Task: estimate the RPBE result for LiInW2O6 (Fm-3m) (remark: doubtful: it includes the strain energy of another functional's geometry).
Answer: energy of mixing from LiWO3 and InWO3 in the R-3c structure 43.09 meV/atom